Crystal & System & Method & Remark & ²⁵Mg isotropic hyperfine coupling constant [MHz] & Anisotropic ²⁵Mg hyperfine coupling constant b (A∥ = a + 2b) [MHz] \\
\hline
rock-salt magnesium oxide & Ga$_{\mathrm{Mg}}$ defect, charge 0, spin 1/2, about Oh symmetry, nucleus: Mg with 6 O at 2.10 to 2.11 Å, 5.16 Å from the atom with the most spin, mean of 24 alike & PBEsol on HSE06 geometries & this charge is never the stable one; the isotropic part lacks core polarization & -1.22 & -0.03 \\